Simulation summary

Within r2SCAN + harmonic transition-state theory, migration of the F interstitial in RuTi in Pm3̄m (p(F₂) = 1 bar, dilute-solution approximation, compound formation neglected) (remark: not checked against measurements) is found to have a log₁₀ of the permeability Φ (atoms m⁻¹ s⁻¹) at 100 °C of 0.4, a log₁₀ of the permeability Φ (atoms m⁻¹ s⁻¹) at 400 °C of 8.1 and a log₁₀ of the permeability Φ (atoms m⁻¹ s⁻¹) at 800 °C of 11.8.

Within r²SCAN, a Ga atom (bonded to 4 O; 3.34 Å from the defect) at an O vacancy holding two H (charge +2; as one H on metal and a hydroxyl; the missing O was bonded to 3 Ga; nearest metals Ga at 1.8 Å, Ga at 1.8 Å, Ga at 2.5 Å, Ga at 3.3 Å and Ga at 3.4 Å) in a-Ga-Zn-O (cation ratio Ga:Zn = 5:1) (remark: such values missed their lab check; a learned potential made the glass) is found to have a ⁷¹Ga NMR quadrupolar coupling parameter C_Q of 25.9 MHz and a quadrupole asymmetry parameter η of 0.77.

Within r2SCAN+rVV10, (0001)-oriented wurtzite-type Al₀.₆₇Sc₀.₃₃N between Ru(0001) electrodes at zero bias (8 cation planes thick, ordered alloy with zigzag chains of the rarer cation, hcp Ru strained to fit the film, abrupt single-domain model, with 1/3 N added for each outermost cation at its top interface, polarized toward the top interface, planes counted from the interface that the polarization points away from) (remark: not checked against measurements) is found to have a local cation–anion polar displacement normal to the interface at cation plane 1 of 0.51 angstrom, a local cation–anion polar displacement normal to the interface at cation plane 2 of 0.51 angstrom, a local cation–anion polar displacement normal to the interface at cation plane 3 of 0.52 angstrom, a local cation–anion polar displacement normal to the interface at cation plane 4 of 0.52 angstrom, a local cation–anion polar displacement normal to the interface at cation plane 5 of 0.52 angstrom and a local cation–anion polar displacement normal to the interface at cation plane 6 of 0.51 angstrom.

Within harmonic transition-state theory on r2SCAN+rVV10//rev-vdW-DF2, the reaction H2* + F* → HF* + H* on Ru(0001) precovered with 11.8 F per nm² (1.02 nm² cell) (remark: the same calculation in rev-vdW-DF2 missed its lab check on clean surfaces' barriers; an adsorbed state may be short-lived) is found to have a 300 °C reverse rate constant per site at unit coverages, log10(k/s⁻¹) of -0.2.

polar orthorhombic (Pca21) Hf0.5Zr0.5O2 with Y on 3.12% of the cation sites and H on 1.56% of the anion sites (stress-free, one quasi-random Zr16Hf15YO63H cell, lowest unconstrained path found for polarization reversal in 32 formula units) was studied in GGA-PBEsol (remark: not checked against measurements; its saddle is one of uniform reversal), where its activation barrier for ferroelectric switching equals 52.7 meV per formula unit.

adsorbed AlH(CH₃) on IrAl(110) (mixed Al/Ir termination, CH₃ precoverage 7.8 nm⁻²) (cell cross-section 1.02 nm^2) was studied in RPBE//rev-vdW-DF2 (remark: the same calculation in rev-vdW-DF2 missed its lab check on clean surfaces; the surface itself rearranges; the layer rearranges into a higher form than its reference, and a lower one may exist; a bond is so stretched that an adsorbate may be little more than its pieces), where its change in adsorbate binding energy from the clean surface (positive = weakened, negative = strengthened) equals 2.40 eV.

Within r2SCAN on r2SCAN+rVV10 geometries, a C atom (in a molecule with no bond to the surface; bonded to H, 2 C and Hf; one of 10 alike) of intact adsorbed HfCp2Me2 on amorphous Al₂O₃ surface with OH at an areal density of 7.2 nm⁻² (areal coverage of 0.90 per square nanometer) (remark: one small patch, and a learned potential made the glass; the surface is metastable, as it has a lower form) is found to have a ground-state QTAIM charge of C of -0.26 e, a net Bader charge of the core-ionized carbon atom, core-hole charge included of -1.29 e, a gain in QTAIM electron population of the adsorbate due to the core hole (exaggerates the charge transfer) of 0.06 and a range of initial-state C 1s core-level shifts among like atoms (max − min) of 0.22 eV.

Within HSE06 (partly with r2SCAN force constants) + T-matrix and Boltzmann transport, interstitial F in 4H-SiC in P6₃mc (4H polytype, +1 charge state, defect concentration 1×10²⁰ cm⁻³, free-carrier scattering neglected) (remark: the same calculation in r2SCAN missed its lab check on dopants that give free carriers; the defect's scattering is probably a little low; rough, as an atom is too loosely held to be harmonic) is found to have an avg. phonon-defect scattering rate (ΔIFC only, f = 2 THz) of 0.059 ns⁻¹, an avg. phonon-defect scattering rate (ΔIFC only, f = 3 THz) of 0.71 ns⁻¹, an avg. phonon-defect scattering rate (ΔIFC only, f = 4 THz) of 35 ns⁻¹, an avg. phonon-defect scattering rate (ΔIFC only, f = 6 THz) of 35 ns⁻¹, an avg. phonon-defect scattering rate (ΔIFC only, f = 8 THz) of 100 ns⁻¹ and an avg. phonon-defect scattering rate (ΔIFC only, f = 12 THz) of 67 ns⁻¹.

Within HSE06 ΔSCF on r2SCAN+rVV10 geometries, a Br atom (bonded to Si of the surface) of reacted HBr (split into Br (on Si) and H (on N)) on clean β-Si₃N₄(101̄0) slab (areal coverage of 0.76 per square nanometer) (remark: not checked against measurements; other products may be lower) is found to have a Br 3d5/2 XPS chemical shift referenced to the Br atom bonded to H in the free HBr molecule of -1.82 eV.

Within r2SCAN+rVV10, the band of the Si-O stretch of O bonded to Hf and Si (mixed with the Hf-O stretch of O bonded to Hf and Si; one mode per cell) at the reacting site before the step Hf-O-H* + TiCl4 → Hf-O-TiCl3* + HCl (earlier: HfCl4 binds at O-H and loses Cl as HCl, then H2O replaces the grafted group's Cl with OH, releasing HCl (three times)) on hydroxylated α-cristobalite SiO₂(101) (single silanols, 4.9 OH/nm²) (supercell cross-section 1.6 nm²) (remark: not checked against measurements) is found to have a per-cell infrared absorption intensity for light polarized normal to the surface of 470 km/mol.

W-doped cubic SrTiO₃ (Pm-3m) with 6.25% of the Ti sites substituted (1.0×10²¹ cm⁻³) (neutral dopants on a regular lattice, r2SCAN cell of the dopant-free crystal, SOC off) was studied in TASK on r2SCAN geometries (remark: the same calculation in HSE06 missed its lab check), where its calculated electron-induced band gap change in the pristine host (jellium model, equal carrier density) equals 0.201 eV, its optical effective mass for the same electron doping modelled by a uniform neutralising background instead of dopants equals 0.808 mₑ and its unscreened ω_p of the jellium-compensated pristine host at equal electron concentration equals 1.89 eV.

solid Al2Ni(acac)4(OiPr)4 (molecular crystal, space group Ccce, 2 formula units per primitive cell) was studied in PBE0-D4//rev-vdW-DF2 (remark: the same calculation in rev-vdW-DF2 missed its lab check on differences between like compounds; melting and decomposition are ignored; this method overstates metal-organics' vapor pressures, on average over tenfold; a very soft mode may overstate the entropy and pressure), where its log10 VP (Pa, 25 °C) equals -6.4, its log10 VP (Pa, 200 °C) equals 3.9, its log10 VP (Pa, 250 °C) equals 5.6, its log10 VP (Pa, 300 °C) equals 6.9 and its subl. temp. (VP = 1 mmHg) equals 429 K.